Relaxed structures from a DFT study of interstitial N at the threading edge (a-type) dislocation in AlN (P63mc)

They can include metastable forms and reference structures, such as a clean host or a free molecule. Learned potentials proposed many of the starting structures, and made any amorphous part.

The defect in the dipole's cell (Al340N341, charge +1), relaxed in r2SCAN:
681
Lattice="26.4386 0 -0.0002 1.6211 26.9622 -0.0001 0 0 9.9566" pbc="T T T"
Al 23.553 18.905 0.066
Al 20.868 18.96 0.123
Al 24.221 21.947 0.051
Al 20.083 22.001 0.059
N 8.988 9.06 1.816
N 22.212 16.187 1.841
N 18.904 0.202 1.897
N 22.177 0.158 1.897
N 25.478 0.254 1.896
N 2.365 0.422 1.894
N 15.585 0.375 1.894
N 5.687 0.592 1.895
N 12.269 0.564 1.895
N 8.979 0.662 1.896
N 20.561 2.824 1.892
N 23.798 2.831 1.892
N 0.633 2.932 1.893
N 17.313 2.906 1.893
N 3.95 3.1 1.894
N 14.012 3.08 1.894
N 7.31 3.304 1.897
N 10.66 3.296 1.897
N 19.003 5.519 1.889
N 22.184 5.479 1.888
N 25.373 5.518 1.89
N 2.16 5.643 1.894
N 15.796 5.64 1.894
N 5.456 5.86 1.902
N 12.514 5.858 1.901
N 8.986 6.247 1.928
N 20.659 8.185 1.882
N 23.725 8.178 1.882
N 17.616 8.286 1.881
N 26.779 8.27 1.881
N 3.34 8.459 1.877
N 14.63 8.472 1.877
N 6.215 8.748 1.852
N 11.76 8.752 1.852
N 22.197 10.874 1.876
N 25.184 10.929 1.875
N 19.216 10.953 1.876
N 1.691 11.116 1.876
N 16.28 11.148 1.877
N 4.594 11.369 1.869
N 13.378 11.383 1.868
N 7.49 11.619 1.853
N 10.484 11.623 1.853
N 20.725 13.601 1.872
N 23.68 13.575 1.87
N 17.819 13.827 1.878
N 26.597 13.77 1.876
N 3.063 14.022 1.876
N 14.908 14.05 1.874
N 5.991 14.235 1.868
N 11.98 14.246 1.867
N 8.986 14.311 1.865
N 25.085 16.399 1.872
N 19.352 16.493 1.88
N 1.532 16.68 1.882
N 16.44 16.724 1.879
N 4.476 16.879 1.876
N 13.493 16.899 1.874
N 7.474 16.983 1.873
N 10.494 16.989 1.872
N 23.557 19.002 1.917
N 26.353 19.319 1.879
N 18.07 19.38 1.876
N 2.873 19.513 1.881
N 15.086 19.547 1.879
N 5.908 19.631 1.88
N 12.048 19.649 1.879
N 8.979 19.678 1.879
N 20.114 21.947 1.903
N 27.381 22.046 1.896
N 16.923 22.119 1.891
N 4.18 22.212 1.891
N 7.378 22.309 1.887
N 10.556 22.328 1.886
N 13.731 22.264 1.887
N 22.146 24.433 1.908
N 25.505 24.525 1.9
N 18.77 24.645 1.896
N 2.411 24.718 1.896
N 15.466 24.822 1.893
N 5.707 24.879 1.893
N 12.205 24.947 1.892
N 8.965 24.966 1.892
N 20.977 19.136 1.975
N 24.033 21.792 1.954
Al 18.483 21.15 2.444
Al 18.924 2.016 2.471
Al 22.179 1.974 2.471
Al 25.454 2.058 2.473
Al 2.324 2.216 2.473
Al 15.628 2.176 2.471
Al 5.659 2.396 2.473
Al 12.303 2.373 2.472
Al 8.983 2.478 2.472
Al 20.584 4.625 2.474
Al 23.785 4.631 2.474
Al 0.573 4.726 2.475
Al 17.373 4.707 2.474
Al 3.847 4.888 2.477
Al 14.114 4.874 2.476
Al 7.208 5.096 2.496
Al 10.764 5.09 2.495
Al 19.104 7.315 2.478
Al 22.19 7.273 2.478
Al 25.282 7.313 2.478
Al 1.913 7.432 2.48
Al 16.051 7.434 2.479
Al 4.91 7.624 2.481
Al 13.064 7.626 2.48
Al 7.733 7.931 2.487
Al 10.243 7.931 2.487
Al 20.684 9.972 2.479
Al 23.706 9.964 2.479
Al 17.688 10.079 2.478
Al 26.713 10.06 2.479
Al 3.228 10.254 2.476
Al 14.746 10.271 2.475
Al 6.127 10.522 2.47
Al 11.849 10.527 2.47
Al 8.988 10.758 2.468
Al 22.197 12.645 2.48
Al 19.213 12.732 2.479
Al 25.19 12.702 2.48
Al 1.687 12.906 2.477
Al 16.292 12.945 2.475
Al 4.593 13.155 2.474
Al 13.383 13.171 2.472
Al 7.507 13.368 2.474
Al 10.468 13.372 2.473
Al 23.698 15.322 2.483
Al 20.708 15.355 2.482
Al 26.612 15.548 2.48
Al 17.818 15.619 2.477
Al 3.068 15.811 2.477
Al 14.909 15.842 2.474
Al 6.004 16.008 2.476
Al 11.969 16.019 2.474
Al 8.986 16.079 2.474
Al 22.216 17.879 2.485
Al 25.063 18.156 2.492
Al 19.42 18.284 2.494
Al 1.464 18.47 2.482
Al 16.519 18.52 2.474
Al 4.428 18.662 2.477
Al 13.536 18.684 2.473
Al 7.457 18.762 2.474
Al 10.505 18.769 2.473
Al 22.571 20.514 2.542
Al 25.859 21.051 2.479
Al 2.628 21.284 2.472
Al 15.278 21.33 2.464
Al 5.81 21.412 2.471
Al 12.122 21.434 2.469
Al 8.971 21.462 2.471
Al 23.852 23.637 2.477
Al 20.394 23.69 2.453
Al 27.238 23.832 2.472
Al 17.068 23.912 2.46
Al 4.102 23.998 2.472
Al 7.355 24.099 2.471
Al 10.578 24.12 2.47
Al 13.802 24.056 2.468
Al 22.152 26.277 2.468
Al 25.469 26.344 2.472
Al 18.826 26.443 2.465
Al 2.362 26.512 2.473
Al 15.509 26.624 2.468
Al 5.681 26.674 2.471
Al 12.225 26.75 2.47
Al 8.965 26.767 2.47
N 7.702 7.839 4.339
N 10.274 7.838 4.339
N 8.988 10.728 4.325
N 7.515 13.349 4.349
N 10.461 13.353 4.349
N 22.221 17.832 4.325
N 18.923 2.033 4.383
N 22.179 1.99 4.383
N 25.455 2.081 4.382
N 2.324 2.244 4.383
N 15.627 2.2 4.383
N 5.663 2.423 4.387
N 12.3 2.396 4.387
N 8.983 2.5 4.388
N 20.585 4.636 4.378
N 23.784 4.644 4.378
N 0.569 4.743 4.379
N 17.378 4.719 4.379
N 3.842 4.909 4.383
N 14.12 4.891 4.383
N 7.224 5.128 4.39
N 10.749 5.121 4.39
N 19.11 7.313 4.37
N 22.19 7.275 4.37
N 25.277 7.314 4.37
N 1.898 7.426 4.367
N 16.066 7.424 4.367
N 4.878 7.599 4.36
N 13.097 7.599 4.36
N 20.682 9.965 4.367
N 23.708 9.959 4.367
N 26.718 10.049 4.366
N 17.683 10.064 4.366
N 3.233 10.235 4.364
N 14.742 10.25 4.364
N 6.131 10.494 4.351
N 11.846 10.498 4.351
N 22.196 12.635 4.364
N 19.2 12.714 4.364
N 25.201 12.689 4.364
N 1.701 12.887 4.365
N 16.277 12.922 4.365
N 4.607 13.134 4.361
N 13.37 13.149 4.36
N 20.696 15.333 4.363
N 23.706 15.305 4.361
N 26.623 15.531 4.365
N 17.802 15.59 4.366
N 3.077 15.795 4.367
N 14.9 15.824 4.365
N 6.01 15.994 4.361
N 11.962 16.005 4.36
N 8.986 16.069 4.358
N 25.061 18.131 4.355
N 19.386 18.225 4.364
N 1.45 18.458 4.373
N 16.522 18.505 4.37
N 4.422 18.655 4.371
N 13.537 18.675 4.368
N 7.455 18.759 4.368
N 10.505 18.765 4.367
N 18.468 21.137 4.383
N 25.829 21.067 4.4
N 2.609 21.292 4.388
N 15.286 21.331 4.38
N 5.802 21.421 4.379
N 12.127 21.44 4.376
N 8.971 21.47 4.376
N 23.863 23.646 4.391
N 20.4 23.742 4.379
N 17.073 23.929 4.383
N 27.229 23.852 4.389
N 4.096 24.019 4.384
N 7.355 24.117 4.381
N 10.579 24.135 4.38
N 13.806 24.071 4.381
N 22.154 26.289 4.39
N 25.47 26.367 4.387
N 2.361 26.539 4.384
N 18.826 26.473 4.383
N 15.509 26.647 4.384
N 5.682 26.7 4.384
N 8.967 26.788 4.383
N 12.225 26.77 4.383
N 22.604 20.591 4.542
Al 10.658 3.323 4.95
Al 5.444 5.869 4.937
Al 12.525 5.866 4.936
Al 8.985 6.303 4.857
Al 8.988 9 4.938
Al 24.121 21.852 4.943
Al 18.901 0.234 4.96
Al 22.179 0.191 4.96
Al 25.486 0.291 4.961
Al 15.577 0.409 4.96
Al 2.371 0.455 4.961
Al 5.69 0.619 4.959
Al 12.264 0.59 4.958
Al 8.978 0.684 4.957
Al 20.562 2.847 4.96
Al 17.311 2.931 4.958
Al 23.801 2.856 4.959
Al 0.636 2.96 4.959
Al 3.95 3.128 4.957
Al 14.01 3.107 4.956
Al 7.311 3.331 4.95
Al 19.006 5.53 4.958
Al 22.184 5.49 4.96
Al 25.37 5.532 4.959
Al 15.805 5.65 4.953
Al 2.152 5.655 4.954
Al 20.66 8.181 4.964
Al 23.725 8.176 4.964
Al 17.618 8.276 4.963
Al 26.778 8.264 4.964
Al 3.335 8.444 4.963
Al 14.635 8.454 4.962
Al 6.22 8.712 4.952
Al 11.755 8.714 4.952
Al 19.206 10.935 4.968
Al 22.196 10.86 4.969
Al 25.193 10.913 4.969
Al 1.704 11.095 4.965
Al 16.267 11.124 4.964
Al 4.609 11.344 4.961
Al 13.364 11.357 4.96
Al 7.503 11.589 4.957
Al 10.472 11.592 4.957
Al 23.689 13.549 4.975
Al 20.713 13.572 4.974
Al 26.616 13.744 4.969
Al 17.797 13.793 4.966
Al 3.084 13.997 4.965
Al 14.888 14.024 4.963
Al 6.008 14.213 4.962
Al 11.965 14.223 4.962
Al 8.987 14.293 4.96
Al 22.21 16.146 4.999
Al 19.324 16.427 4.977
Al 25.1 16.361 4.98
Al 1.548 16.655 4.97
Al 16.423 16.699 4.967
Al 4.488 16.86 4.968
Al 13.48 16.881 4.965
Al 7.478 16.971 4.964
Al 10.49 16.977 4.963
Al 20.94 18.915 4.963
Al 23.543 18.901 4.959
Al 26.339 19.294 4.99
Al 18.064 19.353 4.988
Al 2.867 19.5 4.975
Al 15.085 19.534 4.969
Al 5.907 19.627 4.968
Al 12.048 19.644 4.966
Al 8.978 19.676 4.965
Al 16.902 22.139 4.969
Al 19.952 22.076 5.027
Al 27.39 22.067 4.976
Al 4.18 22.227 4.968
Al 7.378 22.322 4.964
Al 10.556 22.338 4.963
Al 13.729 22.275 4.964
Al 22.15 24.473 4.967
Al 25.52 24.572 4.967
Al 18.75 24.696 4.964
Al 2.417 24.751 4.965
Al 15.458 24.848 4.961
Al 5.711 24.904 4.963
Al 8.966 24.986 4.961
Al 12.202 24.966 4.961
Al 22.364 20.601 6.672
N 6.214 8.748 6.831
N 11.76 8.751 6.83
N 8.988 9.06 6.794
N 4.594 11.369 6.847
N 13.378 11.383 6.847
N 7.49 11.619 6.832
N 10.484 11.623 6.831
N 5.991 14.235 6.846
N 11.981 14.246 6.846
N 8.986 14.311 6.843
N 23.537 19.042 6.809
N 20.955 19.154 6.782
N 20.247 21.897 6.82
N 18.905 0.199 6.875
N 22.177 0.16 6.875
N 25.478 0.255 6.873
N 2.365 0.421 6.872
N 15.59 0.367 6.873
N 5.687 0.592 6.873
N 12.271 0.562 6.873
N 8.979 0.662 6.874
N 20.561 2.824 6.87
N 23.798 2.832 6.871
N 0.633 2.932 6.871
N 17.313 2.905 6.871
N 3.949 3.1 6.872
N 14.014 3.078 6.873
N 7.31 3.304 6.875
N 10.661 3.295 6.875
N 19.002 5.519 6.868
N 22.183 5.479 6.867
N 25.373 5.519 6.868
N 2.16 5.643 6.872
N 15.796 5.64 6.872
N 5.456 5.86 6.88
N 12.514 5.857 6.88
N 8.986 6.246 6.906
N 20.66 8.187 6.86
N 23.725 8.18 6.86
N 17.617 8.287 6.86
N 26.779 8.272 6.86
N 3.34 8.46 6.855
N 14.63 8.472 6.855
N 22.197 10.879 6.855
N 25.182 10.934 6.855
N 19.217 10.957 6.855
N 1.69 11.118 6.855
N 16.28 11.149 6.855
N 20.727 13.612 6.851
N 23.676 13.588 6.85
N 17.82 13.829 6.856
N 26.595 13.777 6.855
N 3.063 14.023 6.854
N 14.908 14.05 6.853
N 22.207 16.239 6.858
N 25.08 16.416 6.855
N 19.351 16.499 6.859
N 1.531 16.683 6.859
N 16.44 16.725 6.856
N 4.475 16.879 6.855
N 13.493 16.9 6.853
N 7.474 16.983 6.851
N 10.494 16.989 6.851
N 26.34 19.328 6.869
N 18.071 19.382 6.864
N 2.866 19.511 6.861
N 15.09 19.547 6.857
N 5.906 19.63 6.858
N 12.05 19.649 6.857
N 8.979 19.678 6.857
N 23.991 21.81 6.852
N 27.363 22.044 6.879
N 16.952 22.115 6.868
N 4.175 22.211 6.87
N 7.377 22.309 6.866
N 10.558 22.328 6.865
N 13.739 22.263 6.866
N 22.153 24.437 6.886
N 25.503 24.525 6.882
N 18.787 24.619 6.873
N 2.409 24.717 6.874
N 15.471 24.818 6.871
N 5.706 24.878 6.871
N 12.207 24.946 6.87
N 8.965 24.966 6.87
Al 18.923 2.014 7.449
Al 22.179 1.975 7.45
Al 15.63 2.172 7.45
Al 6.126 10.522 7.449
Al 11.849 10.527 7.448
Al 8.988 10.758 7.446
Al 19.439 18.298 7.45
Al 18.516 21.137 7.439
Al 25.8 21.064 7.436
Al 2.617 21.284 7.448
Al 15.29 21.327 7.446
Al 5.808 21.412 7.449
Al 12.125 21.434 7.448
Al 8.972 21.462 7.449
Al 23.853 23.618 7.439
Al 20.431 23.679 7.442
Al 27.233 23.832 7.449
Al 17.073 23.908 7.446
Al 4.1 23.997 7.45
Al 7.355 24.099 7.449
Al 10.578 24.119 7.449
Al 13.804 24.055 7.448
Al 22.156 26.279 7.448
Al 25.469 26.345 7.446
Al 18.833 26.43 7.448
Al 2.361 26.512 7.45
Al 15.511 26.62 7.447
Al 5.681 26.674 7.449
Al 12.225 26.749 7.448
Al 8.966 26.766 7.449
Al 25.454 2.058 7.45
Al 2.324 2.216 7.451
Al 5.659 2.396 7.451
Al 12.304 2.371 7.45
Al 8.983 2.478 7.45
Al 20.583 4.625 7.452
Al 23.785 4.632 7.453
Al 0.573 4.727 7.453
Al 17.373 4.707 7.452
Al 3.847 4.888 7.456
Al 14.115 4.872 7.454
Al 7.208 5.096 7.474
Al 10.765 5.09 7.474
Al 19.104 7.316 7.456
Al 22.19 7.274 7.456
Al 25.282 7.314 7.457
Al 1.912 7.433 7.459
Al 16.051 7.435 7.458
Al 4.91 7.624 7.46
Al 13.064 7.625 7.458
Al 7.733 7.931 7.465
Al 10.243 7.93 7.465
Al 20.684 9.974 7.458
Al 23.706 9.967 7.458
Al 17.689 10.081 7.457
Al 26.712 10.063 7.457
Al 3.228 10.255 7.454
Al 14.746 10.272 7.453
Al 19.215 12.738 7.458
Al 22.196 12.651 7.459
Al 25.186 12.71 7.458
Al 1.684 12.909 7.455
Al 16.293 12.946 7.453
Al 4.592 13.155 7.452
Al 13.383 13.171 7.45
Al 7.507 13.369 7.452
Al 10.468 13.373 7.451
Al 23.693 15.343 7.464
Al 20.709 15.371 7.464
Al 17.819 15.622 7.457
Al 26.605 15.559 7.458
Al 3.066 15.813 7.455
Al 14.91 15.842 7.453
Al 6.003 16.008 7.454
Al 11.969 16.02 7.452
Al 8.986 16.08 7.452
Al 22.211 17.977 7.472
Al 25.016 18.191 7.453
Al 1.451 18.473 7.46
Al 16.52 18.518 7.457
Al 4.424 18.662 7.455
Al 13.537 18.685 7.452
Al 7.456 18.763 7.452
Al 10.506 18.769 7.451
N 19.11 7.314 9.348
N 22.19 7.276 9.349
N 25.277 7.315 9.348
N 1.898 7.427 9.345
N 16.066 7.424 9.345
N 4.878 7.6 9.338
N 13.097 7.598 9.338
N 7.702 7.839 9.317
N 10.274 7.838 9.317
N 20.682 9.967 9.345
N 23.707 9.961 9.345
N 17.684 10.066 9.344
N 26.716 10.051 9.344
N 3.233 10.236 9.342
N 14.742 10.25 9.342
N 6.13 10.494 9.329
N 11.846 10.498 9.329
N 8.988 10.728 9.303
N 22.195 12.642 9.343
N 19.202 12.719 9.342
N 25.196 12.697 9.342
N 1.699 12.889 9.343
N 16.277 12.921 9.343
N 4.606 13.135 9.339
N 13.37 13.149 9.338
N 7.515 13.349 9.327
N 10.461 13.353 9.327
N 20.694 15.348 9.338
N 23.699 15.326 9.336
N 26.621 15.535 9.343
N 17.798 15.589 9.344
N 3.076 15.795 9.345
N 14.899 15.824 9.343
N 6.01 15.994 9.339
N 11.962 16.005 9.338
N 8.986 16.069 9.336
N 22.185 17.936 9.339
N 25.038 18.147 9.334
N 19.386 18.227 9.34
N 16.514 18.503 9.348
N 4.421 18.654 9.349
N 13.536 18.676 9.346
N 7.454 18.759 9.346
N 10.505 18.766 9.345
N 18.922 2.032 9.361
N 22.179 1.993 9.361
N 25.457 2.086 9.36
N 2.325 2.245 9.361
N 15.628 2.197 9.361
N 5.663 2.423 9.365
N 12.3 2.396 9.365
N 8.983 2.5 9.366
N 20.585 4.637 9.356
N 23.785 4.646 9.356
N 0.57 4.745 9.357
N 17.378 4.719 9.357
N 3.842 4.91 9.361
N 14.12 4.891 9.361
N 7.224 5.128 9.369
N 10.75 5.121 9.368
N 1.447 18.458 9.351
N 18.485 21.148 9.358
N 25.827 21.087 9.381
N 2.612 21.292 9.364
N 15.293 21.333 9.357
N 5.803 21.421 9.357
N 12.129 21.44 9.354
N 8.971 21.47 9.354
N 20.409 23.733 9.36
N 23.884 23.675 9.377
N 17.074 23.93 9.362
N 27.233 23.86 9.368
N 4.098 24.02 9.362
N 7.355 24.117 9.359
N 10.58 24.135 9.358
N 13.806 24.072 9.359
N 22.156 26.295 9.369
N 25.475 26.384 9.362
N 2.363 26.543 9.362
N 18.828 26.463 9.36
N 15.509 26.646 9.362
N 5.683 26.701 9.362
N 8.967 26.789 9.361
N 12.225 26.77 9.361
N 21.536 20.741 9.626
N 22.809 20.705 9.612
Al 8.985 6.303 9.835
Al 18.899 0.233 9.937
Al 22.18 0.195 9.938
Al 25.49 0.298 9.939
Al 15.58 0.404 9.937
Al 2.372 0.457 9.939
Al 5.691 0.619 9.937
Al 12.265 0.589 9.936
Al 8.978 0.684 9.935
Al 20.561 2.847 9.938
Al 17.311 2.931 9.936
Al 23.801 2.858 9.937
Al 0.637 2.963 9.937
Al 3.951 3.129 9.935
Al 14.011 3.105 9.934
Al 7.311 3.332 9.929
Al 10.659 3.323 9.928
Al 19.006 5.53 9.937
Al 22.184 5.491 9.938
Al 25.371 5.533 9.937
Al 2.152 5.657 9.932
Al 15.805 5.65 9.931
Al 5.444 5.869 9.915
Al 12.526 5.865 9.914
Al 20.66 8.182 9.942
Al 23.725 8.178 9.942
Al 17.618 8.277 9.941
Al 26.778 8.266 9.942
Al 3.335 8.444 9.941
Al 14.635 8.454 9.94
Al 6.22 8.712 9.931
Al 11.755 8.714 9.93
Al 8.988 9 9.916
Al 19.207 10.938 9.946
Al 22.196 10.864 9.947
Al 25.191 10.918 9.946
Al 1.704 11.096 9.943
Al 16.266 11.124 9.942
Al 4.609 11.344 9.939
Al 13.364 11.357 9.938
Al 7.503 11.589 9.936
Al 10.472 11.592 9.935
Al 26.615 13.747 9.947
Al 17.797 13.793 9.945
Al 3.083 13.997 9.943
Al 14.888 14.024 9.941
Al 6.007 14.213 9.941
Al 11.965 14.223 9.94
Al 8.987 14.293 9.938
Al 22.202 16.189 9.942
Al 19.316 16.435 9.95
Al 1.548 16.656 9.949
Al 16.421 16.699 9.946
Al 4.488 16.86 9.946
Al 13.48 16.881 9.943
Al 7.478 16.971 9.942
Al 10.49 16.977 9.942
Al 18.058 19.363 9.948
Al 15.084 19.537 9.947
Al 5.907 19.627 9.946
Al 12.047 19.645 9.944
Al 8.978 19.676 9.943
Al 16.925 22.136 9.942
Al 27.402 22.073 9.946
Al 4.183 22.228 9.945
Al 7.379 22.322 9.942
Al 10.557 22.339 9.941
Al 13.733 22.275 9.941
Al 22.145 24.478 9.944
Al 25.534 24.6 9.941
Al 18.766 24.673 9.941
Al 2.421 24.755 9.944
Al 15.462 24.846 9.94
Al 5.712 24.905 9.941
Al 8.966 24.986 9.939
Al 12.203 24.966 9.939
Al 20.715 13.583 9.952
Al 23.685 13.563 9.951
Al 25.101 16.367 9.951
Al 26.338 19.301 9.954
Al 2.866 19.5 9.951
